First-principles data

Calculations on Ag3Mg2AsO6 (#12) with r²SCAN yield a volume of 12 Å³ per atom.
With r2SCAN+rVV10, we obtain for the (3 0 1) RbInTe2 surface (#140) a surface energy of 0.4 J/m².
With r²SCAN, we obtain for HfRuIrIn (#216) a density of 14.63 g/cm³, an energy above competing phases of -45 meV/atom, a cohesive energy of 6.25 eV/atom and a states at Fermi level of 0.08 per eV per atom.
Calculations on LiPa3O8 (#139) with B3LYP yield a volume of 13 Å³ per atom.
Calculations on La3BN (#62) with r²SCAN yield a net moment of 0.2 μB per atom.
With PET-MAD, on structures that it relaxed and DFT didn't, we obtain for the (0 1 0) CsSc3O5 surface (#63) (remark: on (010), O next to Sc, H to O) an energy of H2O's fragments side by side by a learned potential, which relaxed the structures of -0.45 eV.
With r²SCAN, we obtain for Sr2MgCdAs2Se (#160) an energy of formation of -1.4 eV per atom.
Calculations on Cu2Hg3BeAl2Te8 (P-4) with r2SCAN+rVV10 yield a net moment of 0.0 μB per atom.